1. ZrTiC₂ in P4/mmm: MS2 (remark: doubtful: it includes the strain energy of another functional's geometry) formation energy referenced to the Fm3̄m phases of ZrC and TiC 104.0 meV atom⁻¹